- cubic PuAl2 (Fd-3m, no. 227): HISS (remark: not the ground state) spin polarization ratio near the Fermi energy 79.22 %, largest local spin magnetic moment μ_spin 5.176 μ_B
- TiSn3SSe7 (P3m1): rVV10 V/N 25.6 Å³ per atom
- defect chalcopyrite mercury selenogallate: MACE-MPA-0 (machine-learned potential) V/N 27.4 Å³ per atom
- M'-LuTaO4 (P2/c): PBE0 calculated Eg (direct) 6.779 eV, median of the energy distribution of optical transitions 11.50 eV
- Na2SnCl6 (Fm-3m): BLYP calculated Eg (direct) 2.106 eV
- tetragonal Ti2FeIr2CuGa2 (P-4m2, no. 115): r2SCAN electronic density of states near the Fermi level (within about 0.2 eV) 0.388 states/eV per atom, spin polarization ratio near the Fermi energy 16.58 %, largest local spin magnetic moment μ_spin 2.014 μ_B
- rhombohedral RbCuF6 (R-3m, no. 166), lattice parameters set to RbAgF6 values: PBEsol+DMFT largest long-lived d-shell local moment in the paramagnetic state 0.060 μ_B, largest instantaneous d-electron local moment 1.104 μ_B
- C10H18Br2N4S2Sn (P-1): r2SCAN+D3(BJ) (remark: doubtful: the cell's symmetry or starting geometry may have kept it from a lower structure) reciprocal of the direction-averaged inverse hole effective mass 3.479 m₀
- monoclinic ordered Li0.5Na0.5BiSe2 (P2/m, no. 10): PBEsol a-axis lattice constant 7.157 Å, b-axis length 4.133 Å, unit-cell edge length c 7.164 Å, mass density 6.344 g/cm³, average nearest-neighbor distance 2.905 Å, β (conventional cell) 109.4 degrees
- Co2Pb5 (R-3m), on the lattice of Pt2Pb5: optB88-vdW electronic density of states near the Fermi level (within about 0.2 eV) 0.877 states/eV per atom
- tetragonal Ba2AgSbO6 (I4/m, no. 87), uniaxial [001] strain of -2.4%: PBEsol calculated Eg (direct) 0.884 eV
- tetragonal YCu2Bi2Te2O4 (I4/mmm, no. 139): rev-vdW-DF2 formation enthalpy -1.47 eV/atom
- tetragonal Sc5Sb4S (I4/m, no. 87): PBEsol formation enthalpy -1.16 eV/atom
- Ba3NiO4 (R-3c), +1% uniaxial strain along [0001]: PET-OMat-S (machine-learned potential) V/N 19.3 Å³ per atom
- CuBSSe (Cc), at 4 GPa: M05-2X calculated band gap Eg 4.73 eV
- orthorhombic Sc3Hf2NbIr6 (Cmmm, no. 65): MACE-MPA-0 (machine-learned potential) bulk elastic modulus 180 GPa
- orthorhombic C2N2S (Pbca, no. 61): rVV10 calculated Eg (direct) 3.477 eV
- rhombohedral lead(II) zirconate (R-3, no. 148), uniaxial [0001] strain of +1.5%: N12-SX calculated Eg (direct) 4.889 eV
- rhombohedral In2Cu3 (R-3m, no. 166): HSE12s calculated band gap Eg 0.00 eV
- monoclinic Pt3Se4Te2 (Cm, no. 8), at a pressure of 6 GPa: rev-vdW-DF2 electronic density of states near the Fermi level (within about 0.2 eV) 0.341 states/eV per atom
- monoclinic NiPtBi2O8 (P2/m, no. 10): PBEsol+DMFT largest long-lived d-shell local moment in the paramagnetic state 1.538 μ_B, largest instantaneous d-electron local moment 1.707 μ_B
- cubic TaCu2 (Fd-3m, no. 227): r2SCAN a-axis lattice constant 6.869 Å, mass density 12.63 g/cm³, average nearest-neighbor distance 2.568 Å, d_min(Cu–first shell) 2.429 Å, maximum distance from Cu to its first-shell neighbors 2.429 Å
- C3F5AuClN (P21/m): rVV10 effective mass of electrons 1.46 m₀
- trigonal TeAsBr (P3m1, no. 156): HSE06+D3 calculated band gap Eg 1.53 eV
- tetragonal Hf2CrPt (P4/mmm, no. 123): PBEsol net spin moment 0.12 μ_B/atom
- monoclinic TaCoTe2 (P21/c, no. 14), at a pressure of 6 GPa: GAM electronic density of states near the Fermi level (within about 0.4 eV) 0.739 states/eV per atom
- cubic TaIrCoZn (F-43m, no. 216): BLYP calculated band gap Eg 0.00 eV
- tetragonal HfVSi (P4/nmm, no. 129): r2SCAN bulk elastic modulus 174 GPa
- tetragonal Mn2CoGe (P4/mmm, no. 123), +3% biaxial strain in (001), no Poisson relaxation: PBEsol mean in-plane normal stress in the tension-positive convention 11.39 GPa
- K4NiPdS4 (C2/m), -1.2% biaxial strain in the (001) plane: MACE-MPA-0+D3(BJ) (machine-learned potential) V/N 22.5 Å³ per atom
- tetragonal Sr4PbS5 (I4/mmm, no. 139): r2SCAN effective mass of electrons 0.24 m₀
- orthorhombic Au2HgSnS2Te2 (Fmm2, no. 42): HSE06 calculated band gap Eg 0.25 eV